First-principles data

Within r2SCAN, the (100) surface of V7Mo2 in C2/m (13.5 Å film) is found to have a specific surface energy of 3.05 J/m2.
A (100) slab of orthorhombic Fe$_5$B$_2$ in Cmmm, orthorhombic (7.2 Å slab) was studied in HSE06 (remark: doubtful: it includes the strain energy of another functional's geometry), where its specific surface energy equals 2.68 J/m2.
A (010) slab of triclinic ordered Zr$_{0.5}$Ti$_{0.5}$Si$_2$ in P-1, triclinic (10.0 Å slab) was studied in PET-OMat-S (machine-learned potential), where its specific surface energy equals 1.47 J/m2.
A (10-10) slab of hexagonal AlTi$_2$ in P-62m, hexagonal (13.0 Å slab) was studied in LDA (remark: doubtful: it includes the strain energy of another functional's geometry), where its specific surface energy equals 2.03 J/m2.
A (110) slab of cubic Na$_2$KP in Fm-3m, cubic (5.1 Å slab) was studied in HSE06, where its specific surface energy equals 0.28 J/m2.
Within r²SCAN+SOC, a (100) slab of tetragonal Sr$_2$Sb$_2$Te in I4/mmm, tetragonal (8.6 Å slab) (remark: doubtful: it includes the strain energy of another functional's geometry) is found to have a specific surface energy of 0.45 J/m2.
A (10-10) slab of hexagonal InZnCa in P-62m, hexagonal (6.3 Å slab) was studied in r²SCAN+rVV10, where its specific surface energy equals 1.01 J/m2.
Within r2SCAN, the (100) surface of BaCuSn3 in I4mm (9.8 Å film) (remark: doubtful: it includes the strain energy of another functional's geometry) is found to have a specific surface energy of 0.49 J/m2.
Within HSE12s, a (001) slab of monoclinic Al$_3$Ga$_2$Zr in C2/c, monoclinic (11.7 Å slab) (remark: doubtful: it includes the strain energy of another functional's geometry) is found to have a specific surface energy of 0.82 J/m2.
Within r2SCAN, a (010) slab of orthorhombic Al$_2$InNiIr$_2$Ti$_3$ in Amm2, orthorhombic (6.2 Å slab) is found to have a specific surface energy of 2.74 J/m2.
A (010) slab of monoclinic Al$_2$GaCa$_2$ in C2/m, monoclinic (8.9 Å slab) was studied in BEEF-vdW (remark: doubtful: it includes the strain energy of another functional's geometry), where its specific surface energy equals 0.89 J/m2.
A (100) slab of tetragonal ZrYGe in I4/mmm, tetragonal (8.2 Å slab) was studied in HSE12s (remark: doubtful: it includes the strain energy of another functional's geometry), where its specific surface energy equals 1.53 J/m2.
Within HSE06, the (110) surface of Y4ZnAl3 in P4/mmm (10.0 Å film) (remark: doubtful: it includes the strain energy of another functional's geometry) is found to have a specific surface energy of 1.14 J/m2.
Within r²SCAN+rVV10, a (100) slab of tetragonal Al$_5$NiCo$_2$ in I4mm, tetragonal (5.9 Å slab) is found to have a specific surface energy of 1.78 J/m2.
Within PBEsol, a (100) slab of orthorhombic Zn$_4$Sr$_2$Ba in Immm, orthorhombic (8.8 Å slab) is found to have a specific surface energy of 0.59 J/m2.
A (110) slab of tetragonal VTa$_8$ in I4/mmm, tetragonal (13.8 Å slab) was studied in rMS-RPBEl (remark: doubtful: it includes the strain energy of another functional's geometry), where its specific surface energy equals 2.41 J/m2.
A (11-20) slab of rhombohedral Cd$_3$Mg$_2$S$_3$Te$_2$ in R3m, rhombohedral (4.3 Å slab) was studied in r²SCAN+D3(BJ), where its specific surface energy equals 0.41 J/m2.
Within r2SCAN, a (100) slab of orthorhombic AlGa$_2$Sb$_3$ in Cmc2$_1$, orthorhombic (13.0 Å slab) is found to have a specific surface energy of 0.48 J/m2.
A (11-20) slab of trigonal Ni$_2$LaBaAs$_2$ in P-3m1, trigonal (8.2 Å slab) was studied in LDA (remark: doubtful: it includes the strain energy of another functional's geometry), where its specific surface energy equals 1.23 J/m2.
The (001) surface of SnO2 in Pnma (11.3 Å film) was studied in HISS (remark: doubtful: it includes the strain energy of another functional's geometry), where its specific surface energy equals 0.92 J/m2.
A (10-10) slab of trigonal Al$_2$GaScO$_6$ in P-3m1, trigonal (5.4 Å slab) was studied in PET-MAD-S 1.6 (machine-learned potential), where its specific surface energy equals 1.16 J/m2.
A (110) slab of orthorhombic AuPd$_4$W in Pmmm, orthorhombic (9.1 Å slab) was studied in EAM (force field), where its specific surface energy equals 1.48 J/m2.
Within r2SCAN, a (001) slab of monoclinic Pt$_6$Y$_2$Si in C2/m, monoclinic (11.7 Å slab) is found to have a specific surface energy of 0.95 J/m2.
Within PBEsol, the (100) surface of EuAu2Ge2 in I4/mmm (4.4 Å film) is found to have a specific surface energy of 0.94 J/m2.